Computed values

Within SevenNet-l3i5 (machine-learned potential), a (001) slab of Ti2GeSi3 (P2/c, No. 13) (4.3 Å film) is found to have a surface energy γ of 1.53 J/m2.
A bismuth-on-silicon substitution in MoGeSi (I4mm, No. 107) (1 in 9) was studied in DFT-PBEsol, where its cell parameter a equals 3.282 Å, its unit-cell edge length c equals 8.134 Å, its average nearest-neighbor distance at the 10-coordinate dopant site equals 2.772 Å and its ΔV/V (per-atom volumes) equals 3.773 %.
Within SevenNet-0 (machine-learned potential), a (101) slab of MoNi intermetallic (P4/mmm, No. 123) (6.4 Å film) is found to have a surface energy γ of 2.31 J/m2.
Na2TiMoO6 (R3) was studied in DFT-PBEsol, where its mass density equals 4.220 g/cm³, its average nearest-neighbor distance ⟨dNN⟩ equals 1.944 Å, its cell parameter a equals 5.394 Å, its unit-cell edge length c equals 13.39 Å and its mean separation ⟨d⟩ between sodium and its 6 closest neighbors equals 2.468 Å.